First-principles data

Formula  Symmetry  Method  Remark  E_f [eV atom⁻¹]  measured
orthorhombic ZrGeO4  Cmmm  DFT-LDA  -  -2.84  -
Au2HgSnS2Te2  Fmm2  HSE06 hybrid DFT  doubtful: it includes the strain energy of another functional's geometry  -0.12  -
stannite Cu2ZnGeSe4  I-42m  PET-OMAD-S (machine-learned potential)  -  -0.34  -
trigonal NbV2Se4Te2  P3m1  TM  doubtful: it includes the strain energy of another functional's geometry  -0.64  -
triclinic Cu2ZnBr2I2  P1  r2SCAN meta-GGA  -  -0.64  -
hexagonal Ru2Ge  P-62m  DFT (PBEsol)  -  0.04  -
PdS2F6  P-1  PET-MAD-S 1.6 (machine-learned potential)  doubtful: it includes the strain energy of another functional's geometry  -1.38  -
tetragonal TiNbGa2As2  P4mm  r2SCAN meta-GGA  -  -0.52  -
rhombohedral ordered Hg0.6Zn0.4Te  R-3m  DFT (PBEsol)  -  -0.09  -
tetragonal ordered In0.5Al0.5S  I4/mcm  PET-OMAD-S (machine-learned potential)  doubtful: it includes the strain energy of another functional's geometry  -0.84  -
monoclinic ordered HgTl2Se0.5Te0.5  P2/m  r2SCAN meta-GGA  -  -0.28  -
cubic TiBi  Pm-3m  optB88-vdW  doubtful: it includes the strain energy of another functional's geometry  0.09  -
rhombohedral ordered Hg0.25Cd0.75Te0.25Se0.75  R3m  r2SCAN meta-GGA  -  -0.57  -
orthorhombic Nb2FeCoNi2GaAl  Pmm2  r2SCAN meta-GGA  -  -0.34  -
tetragonal ScO2  P42/mnm  r2SCAN meta-GGA  -  -2.68  -
tetragonal MgGa2Te4  P-42m  r2SCAN meta-GGA  -  -0.58  -
tetragonal ordered Mg0.6Hg0.4S  I-4m2  DFT (PBEsol)  -  -0.91  -
monoclinic Au5Sn  P2/m  SevenNet-l3i5 (machine-learned potential)  doubtful: it relaxed to a cell whose proportions differ from the given one's by over 8%  -0.04  Au5Sn (ζ′, hcp, R32): formation enthalpy -34.8 kJ/mol
Zn2Sn2AsP2Sb  P1  DFT (PBEsol)  -  -0.11  -
tetragonal ZrFePd2  I4/mmm  r2SCAN meta-GGA  -  -0.47  -
monoclinic CaPb4Te2Se3  Cm  r2SCAN meta-GGA  -  -0.89  -
monoclinic Pb3ZnSSe3  Cm  r2SCAN meta-GGA  -  -0.65  -
Hf6ZrTiN2  P4/mmm  r2SCAN+D3(BJ)  -  -0.79  -
Fe3Ru4Si  I4/mmm  DFT (PBEsol)  -  -0.10  -